DFT results

1. a-InGaZnO (In:Ga:Zn = 1:2:1), Ga atom (bonded to 4 O at 1.84 to 1.88 Å), melt-quench model no. 1, without defects: r2SCAN with semicore states (remark: such values missed their lab check; a learned potential made the glass) ⁷¹Ga quadrupolar coupling constant C_Q 14.1 MHz
2. InGaZnO₄ (amorphous, quench rate = 3 K/ps), Ga atom (bonded to 4 O; 3.91 Å from the defect) at an O vacancy holding two H (charge +2; as one H on metal and a hydroxyl; the missing O was bonded to 2 In and 1 Ga; nearest metals Ga at 1.9 Å, In at 2.0 Å, In at 2.3 Å, Ga at 3.3 Å and Zn at 3.6 Å): HSE06 on r2SCAN geometries (remark: such values missed their lab check; a learned potential made the glass) ⁷¹Ga quadrupolar coupling constant C_Q -18.7 MHz
3. a-InGaZnO (In:Ga:Zn = 1:1:2), Ga atom (bonded to 4 O at 1.78 to 1.93 Å), melt-quench model no. 5, without defects: DFT (r2SCAN) (remark: such values missed their lab check; a learned potential made the glass) ⁷¹Ga quadrupolar coupling constant C_Q -24.1 MHz, EFG tensor asymmetry 0.49
4. a-InGaZnO (In:Ga:Zn = 1:4:1), Ga atom (bonded to 5 O at 1.86 to 2.16 Å), melt-quench model no. 2, without defects: HSE06 on r2SCAN geometries (remark: such values missed their lab check; a learned potential made the glass) ⁷¹Ga quadrupolar coupling constant C_Q 12.2 MHz
5. amorphous oxide of In and Ga in the atomic ratio 1:1, Ga atom (bonded to 5 O; to 4 O without the defect; 2.49 Å from the defect) at interstitial H (charge -1; as a hydroxyl; nearest metals Ga at 2.5 Å, Ga at 2.5 Å, Ga at 2.5 Å, In at 2.5 Å and Ga at 3.1 Å): HSE06 on r2SCAN geometries (remark: such values missed their lab check; a learned potential made the glass; metals trap two of the electrons, and in HSE06 such forms are almost never as stable as charge +1; includes a lasting rearrangement of the glass) ⁷¹Ga quadrupolar coupling constant C_Q 11.9 MHz
6. amorphous In-Ga-Zn oxide (In:Ga:Zn = 4:2:3), Ga atom (neighbours O at 1.79, 1.81, 1.87 and 1.88 Å; nearest metal Ga at 2.94 Å; 2.78 Å from the defect) at interstitial H (charge +1; as a hydroxyl; nearest metals Zn at 2.5 Å, Zn at 2.5 Å, In at 2.5 Å, Ga at 2.8 Å and Ga at 2.8 Å): HSE06 on r2SCAN geometries (remark: such values missed their lab check; a learned potential made the glass) ⁷¹Ga quadrupolar coupling constant C_Q -22.5 MHz, EFG tensor asymmetry 0.83
7. amorphous oxide of Ga and Zn in the atomic ratio 5:1, Ga atom (bonded to 4 O at 1.83 to 1.86 Å) (the higher in coupling of 2 such), melt-quench model no. 2, without defects: r2SCAN with semicore states (remark: such values missed their lab check; a learned potential made the glass) ⁷¹Ga quadrupolar coupling constant C_Q 29.7 MHz
8. amorphous oxide of Ga and Zn in the atomic ratio 1:2, Ga atom (bonded to 4 O at 1.81 to 1.92 Å) (the higher in coupling of 2 such), melt-quench model no. 1, without defects: DFT (r2SCAN) (remark: such values missed their lab check; a learned potential made the glass) ⁷¹Ga quadrupolar coupling constant C_Q -18.6 MHz, EFG tensor asymmetry 0.76